| Formula | Case | Functional | Remark | Result |
|---|---|---|---|---|
| amorphous In-Ga-Zn oxide (In:Ga:Zn = 3:1:1) | O atom (bonded to 3 In at 2.10 to 2.15 Å), defect-free, quenched sample 8 | HSE06 on r2SCAN geometries | such values missed their lab check; a learned potential made the glass | quadrupole coupling C_Q of ¹⁷O 3.45 MHz |
| amorphous 3:2:1 indium-gallium-zinc oxide | O atom (bonded to 2 In and 1 Ga; 3.28 Å from the defect) at an O vacancy (charge +2; the missing O was bonded to 2 In, 1 Ga and 1 Zn; nearest metals In at 2.5 Å, Zn at 2.5 Å, In at 2.6 Å, Ga at 3.1 Å and Ga at 3.1 Å) | HSE06 on r2SCAN geometries | such values missed their lab check; a learned potential made the glass | quadrupole coupling C_Q of ¹⁷O 4.45 MHz |
| a-Ga-Zn-O (cation ratio Ga:Zn = 2:1) | O atom (bonded to 2 Ga and 1 Zn at 1.83 to 2.02 Å), defect-free, quenched sample 6 | HSE06 on r2SCAN geometries | such values missed their lab check; a learned potential made the glass | quadrupole coupling C_Q of ¹⁷O 6.34 MHz |
| amorphous 10:1:1 indium-gallium-zinc oxide | O atom (bonded to 3 In; 3.32 Å from the defect) at an O vacancy (charge +2; the missing O was bonded to 2 In and 2 Zn; nearest metals Zn at 2.2 Å, In at 2.3 Å, In at 2.5 Å, Zn at 2.5 Å and In at 3.4 Å) | r2SCAN meta-GGA | such values missed their lab check; a learned potential made the glass | quadrupole coupling C_Q of ¹⁷O 4.67 MHz; field-gradient asymmetry η 0.05 |
| a-Ga-Zn-O (cation ratio Ga:Zn = 5:1) | O atom (bonded to 1 Ga and 2 Zn; 3.01 Å from the defect) at interstitial H (charge -1; as H on metal; nearest metals Ga at 1.6 Å, Zn at 2.0 Å, Ga at 3.1 Å, Zn at 3.1 Å and Zn at 3.2 Å) | LAK on r2SCAN geometries | such values missed their lab check; a learned potential made the glass; usually not the lowest form at this charge; includes a lasting rearrangement of the glass | quadrupole coupling C_Q of ¹⁷O 4.44 MHz |
| a-Ga-Zn-O (cation ratio Ga:Zn = 1:2) | O atom (bonded to 1 Ga and 3 Zn; to 1 Ga and 2 Zn without the defect; 3.69 Å from the defect) at an O vacancy (charge +2; the missing O was bonded to 1 Ga and 2 Zn; nearest metals Zn at 2.1 Å, Zn at 2.1 Å, Ga at 2.5 Å, Zn at 2.9 Å and Zn at 3.3 Å) | r2SCAN meta-GGA | such values missed their lab check; a learned potential made the glass; includes a lasting rearrangement of the glass | quadrupole coupling C_Q of ¹⁷O -3.08 MHz; field-gradient asymmetry η 0.71 |
| a-In-Zn-O (cation ratio In:Zn = 5:1) | O atom (bonded to 3 In and 1 Zn; 3.69 Å from the defect) at interstitial H (charge +1; as a hydroxyl; nearest metals Zn at 2.4 Å, In at 2.6 Å, In at 2.7 Å, In at 3.0 Å and In at 3.1 Å) | r2SCAN meta-GGA | such values missed their lab check; a learned potential made the glass | quadrupole coupling C_Q of ¹⁷O 3.61 MHz; field-gradient asymmetry η 0.16 |
| amorphous 2:1:3 indium-gallium-zinc oxide | O atom (bonded to 3 Zn at 1.81 to 1.94 Å), defect-free, quenched sample 5 | r2SCAN meta-GGA | such values missed their lab check; a learned potential made the glass | quadrupole coupling C_Q of ¹⁷O 4.85 MHz; field-gradient asymmetry η 0.33 |
| amorphous 1:4:1 indium-gallium-zinc oxide | O atom (bonded to 3 Ga; 3.60 Å from the defect) at interstitial H (charge -1; as H on metal; nearest metals Ga at 1.7 Å, Ga at 1.8 Å, Ga at 2.7 Å, Ga at 2.9 Å and Zn at 3.2 Å) | LAK on r2SCAN geometries | such values missed their lab check; a learned potential made the glass; usually not the lowest form at this charge | quadrupole coupling C_Q of ¹⁷O 5.01 MHz |
| amorphous Ga<sub>2</sub>O<sub>3</sub> (a-Ga<sub>2</sub>O<sub>3</sub>) | O atom (bonded to 3 Ga; 3.99 Å from the defect) at an O vacancy holding two H (charge +2; as one H on metal and a hydroxyl; the missing O was bonded to 3 Ga; nearest metals Ga at 1.8 Å, Ga at 1.9 Å, Ga at 2.3 Å, Ga at 3.0 Å and Ga at 3.7 Å) | r2SCAN meta-GGA | such values missed their lab check; a learned potential made the glass | quadrupole coupling C_Q of ¹⁷O 4.22 MHz; field-gradient asymmetry η 0.44 |
| a-In-Ga-O (cation ratio In:Ga = 1:1) | O atom (bonded to 2 In and 2 Ga; to 1 In and 2 Ga without the defect; 3.18 Å from the defect) at an O vacancy (charge 0; the missing O was bonded to 3 In and 1 Ga; nearest metals Ga at 1.6 Å, In at 2.1 Å, In at 2.6 Å, In at 2.6 Å and Ga at 3.6 Å) | HSE06 on r2SCAN geometries | such values missed their lab check; a learned potential made the glass | quadrupole coupling C_Q of ¹⁷O -4.47 MHz |
| amorphous 1:1:4 indium-gallium-zinc oxide | O atom (bonded to 4 Zn at 1.93 to 2.10 Å), defect-free, quenched sample 5 | HSE06 on r2SCAN geometries | such values missed their lab check; a learned potential made the glass | quadrupole coupling C_Q of ¹⁷O 2.68 MHz |
| a-In-Zn-O (cation ratio In:Zn = 1:1) | O atom (bonded to 1 In and 3 Zn; 3.43 Å from the defect) (the higher in coupling of 2 such) at an O vacancy holding one H (charge -1; as H on metal; the missing O was bonded to 1 In and 2 Zn; nearest metals Zn at 1.7 Å, In at 1.9 Å, Zn at 2.0 Å, Zn at 3.1 Å and Zn at 3.4 Å) | LAK on r2SCAN geometries | such values missed their lab check; a learned potential made the glass; it may ionize in a larger cell; metals trap two of the electrons, and in HSE06 such forms are almost never as stable as charge +1 | quadrupole coupling C_Q of ¹⁷O 1.75 MHz |
| amorphous In-Ga-Zn oxide (In:Ga:Zn = 2:1:2) | O atom (bonded to 1 In and 3 Zn; 3.93 Å from the defect) at an O vacancy (charge +2; the missing O was bonded to 1 In, 1 Ga and 2 Zn; nearest metals Ga at 2.1 Å, Zn at 2.4 Å, In at 2.6 Å, Zn at 2.8 Å and In at 3.1 Å) | LAK on r2SCAN geometries | such values missed their lab check; a learned potential made the glass; includes a lasting rearrangement of the glass | quadrupole coupling C_Q of ¹⁷O -1.72 MHz |
| amorphous 5:1:3 indium-gallium-zinc oxide | O atom (bonded to 4 In; 3.35 Å from the defect) at interstitial H (charge -1; as H on metal; nearest metals Zn at 1.7 Å, In at 1.9 Å, In at 2.7 Å, In at 3.3 Å and Ga at 3.3 Å) | LAK on r2SCAN geometries | such values missed their lab check; a learned potential made the glass; usually not the lowest form at this charge | quadrupole coupling C_Q of ¹⁷O 2.03 MHz |
| a-Ga-Zn-O (cation ratio Ga:Zn = 1:5) | O atom (bonded to 1 Ga and 3 Zn; 3.34 Å from the defect) at interstitial H (charge -1; as H on metal; nearest metals Zn at 1.6 Å, Zn at 1.7 Å, Zn at 2.8 Å, Zn at 3.1 Å and Zn at 3.2 Å) | HSE06 on r2SCAN geometries | such values missed their lab check; a learned potential made the glass; usually not the lowest form at this charge; includes a lasting rearrangement of the glass; the sign means little, as η is near 1 | quadrupole coupling C_Q of ¹⁷O 3.03 MHz |
| amorphous In-Zn oxide (In:Zn = 1:5) | O atom (bonded to 2 In and 2 Zn; 3.80 Å from the defect) at an O vacancy holding one H (charge +1; as H on metal; the missing O was bonded to 4 Zn; nearest metals Zn at 1.9 Å, Zn at 2.0 Å, Zn at 2.1 Å, Zn at 3.1 Å and Zn at 3.1 Å) | LAK on r2SCAN geometries | such values missed their lab check; a learned potential made the glass | quadrupole coupling C_Q of ¹⁷O -2.92 MHz |
| a-In-Zn-O (cation ratio In:Zn = 2:1) | O atom (bonded to 3 In at 2.04 to 2.12 Å) (the lower in coupling of 2 such), defect-free, quenched sample 3 | r2SCAN meta-GGA | such values missed their lab check; a learned potential made the glass | quadrupole coupling C_Q of ¹⁷O 1.61 MHz; field-gradient asymmetry η 0.72 |
| amorphous 2:3:1 indium-gallium-zinc oxide | O atom (bonded to 1 In and 2 Ga; 3.23 Å from the defect) at interstitial H (charge +1; as a hydroxyl; nearest metals Ga at 2.3 Å, Ga at 2.6 Å, In at 2.6 Å, In at 3.0 Å and Ga at 3.0 Å) | HSE06 on r2SCAN geometries | such values missed their lab check; a learned potential made the glass | quadrupole coupling C_Q of ¹⁷O 4.38 MHz |
| a-Ga-Zn-O (cation ratio Ga:Zn = 1:1) | O atom (bonded to 1 Ga and 3 Zn at 1.85 to 2.16 Å), defect-free, quenched sample 8 | HSE06 on r2SCAN geometries | such values missed their lab check; a learned potential made the glass | quadrupole coupling C_Q of ¹⁷O 2.88 MHz |
| a-In-Ga-O (cation ratio In:Ga = 1:2) | O atom (bonded to 3 Ga; 2.69 Å from the defect) at an O vacancy (charge +2; the missing O was bonded to 2 In and 1 Ga; nearest metals In at 2.1 Å, Ga at 2.2 Å, In at 2.5 Å, In at 2.9 Å and In at 3.1 Å) | r2SCAN meta-GGA | such values missed their lab check; a learned potential made the glass; includes a lasting rearrangement of the glass | quadrupole coupling C_Q of ¹⁷O 5.31 MHz; field-gradient asymmetry η 0.24 |
| amorphous In-Zn oxide (In:Zn = 1:2) | O atom (bonded to 2 In and 2 Zn; 2.52 Å from the defect) at an O vacancy holding one H (charge +1; as H on metal; the missing O was bonded to 1 In and 3 Zn; nearest metals Zn at 1.9 Å, Zn at 2.0 Å, In at 2.3 Å, Zn at 2.6 Å and Zn at 3.4 Å) | HSE06 on r2SCAN geometries | such values missed their lab check; a learned potential made the glass | quadrupole coupling C_Q of ¹⁷O 2.08 MHz |
| amorphous 5:1:6 indium-gallium-zinc oxide | O atom (bonded to 3 In and 1 Ga; 2.61 Å from the defect) at an O vacancy holding one H (charge -1; as H on metal; the missing O was bonded to 2 In and 1 Ga; nearest metals Ga at 1.6 Å, In at 1.7 Å, In at 2.4 Å, Zn at 3.3 Å and Zn at 3.7 Å) | HSE06 on r2SCAN geometries | such values missed their lab check; a learned potential made the glass; it may ionize in a larger cell; metals trap two of the electrons, and in HSE06 such forms are almost never as stable as charge +1 | quadrupole coupling C_Q of ¹⁷O -3.67 MHz |
| amorphous In-Ga-Zn oxide (In:Ga:Zn = 2:1:1) | O atom (bonded to 2 In and 1 Ga at 1.86 to 2.19 Å), defect-free, quenched sample 8 | r2SCAN meta-GGA | such values missed their lab check; a learned potential made the glass | quadrupole coupling C_Q of ¹⁷O 3.60 MHz; field-gradient asymmetry η 0.50 |
| a-InGaZnO<sub>4</sub> model prepared by cooling at 3 K/ps | O atom (bonded to 1 In, 1 Ga and 1 Zn; 3.03 Å from the defect) at interstitial H (charge -1; as a hydroxyl; nearest metals Ga at 2.4 Å, Ga at 2.4 Å, Zn at 2.6 Å, Ga at 3.2 Å and Ga at 3.3 Å) | HSE06 on r2SCAN geometries | such values missed their lab check; a learned potential made the glass; it may ionize in a larger cell; metals trap two of the electrons, and in HSE06 such forms are almost never as stable as charge +1 | quadrupole coupling C_Q of ¹⁷O 5.28 MHz |
| amorphous 4:1:1 indium-gallium-zinc oxide | O atom (bonded to 2 In and 1 Ga; 3.68 Å from the defect) at an O vacancy holding one H (charge -1; as H on metal; the missing O was bonded to 4 In; nearest metals In at 1.9 Å, In at 1.9 Å, In at 2.2 Å, In at 2.7 Å and In at 3.9 Å) | HSE06 on r2SCAN geometries | such values missed their lab check; a learned potential made the glass; it may ionize in a larger cell; metals trap two of the electrons, and in HSE06 such forms are almost never as stable as charge +1 | quadrupole coupling C_Q of ¹⁷O 6.11 MHz |
| a-In-Ga-O (cation ratio In:Ga = 3:1) | O atom (bonded to 2 In and 1 Ga at 1.95 to 2.11 Å), defect-free, quenched sample 7 | r2SCAN meta-GGA | such values missed their lab check; a learned potential made the glass | quadrupole coupling C_Q of ¹⁷O 4.57 MHz; field-gradient asymmetry η 0.08 |
| amorphous In-Ga-Zn oxide (In:Ga:Zn = 1:3:6) | O atom (bonded to 1 Ga and 3 Zn at 1.83 to 2.41 Å), defect-free, quenched sample 6 | HSE06 on r2SCAN geometries | such values missed their lab check; a learned potential made the glass | quadrupole coupling C_Q of ¹⁷O 2.98 MHz |
| a-In-Ga-O (cation ratio In:Ga = 2:1) | O atom (bonded to 2 In and 1 Ga; 2.82 Å from the defect) at an O vacancy holding one H (charge +1; as H on metal; the missing O was bonded to 2 In and 1 Ga; nearest metals Ga at 1.9 Å, In at 2.1 Å, In at 2.4 Å, Ga at 3.0 Å and In at 3.1 Å) | r2SCAN meta-GGA | such values missed their lab check; a learned potential made the glass | quadrupole coupling C_Q of ¹⁷O 5.74 MHz; field-gradient asymmetry η 0.29 |
| a-In-Zn-O (cation ratio In:Zn = 1:3) | O atom (bonded to 2 In and 2 Zn; 2.58 Å from the defect) at an O vacancy holding one H (charge -1; as H on metal; the missing O was bonded to 2 In and 2 Zn; nearest metals Zn at 1.9 Å, In at 1.9 Å, Zn at 2.1 Å, In at 2.4 Å and Zn at 2.7 Å) | LAK on r2SCAN geometries | such values missed their lab check; a learned potential made the glass; it may ionize in a larger cell; metals trap two of the electrons, and in HSE06 such forms are almost never as stable as charge +1 | quadrupole coupling C_Q of ¹⁷O 3.41 MHz |
| a-In-Ga-O (cation ratio In:Ga = 1:5) | O atom (neighbours Ga at 1.84 Å (which has 4 O), Ga at 1.84 Å (4 O), Ga at 1.96 Å (5 O); 2.37 Å from the defect) at an O vacancy (charge +2; the missing O was bonded to 3 Ga; nearest metals Ga at 2.1 Å, Ga at 2.3 Å, Ga at 2.7 Å, Ga at 2.7 Å and Ga at 3.8 Å) | HSE06 on r2SCAN geometries | such values missed their lab check; a learned potential made the glass | quadrupole coupling C_Q of ¹⁷O 4.92 MHz; field-gradient asymmetry η 0.46 |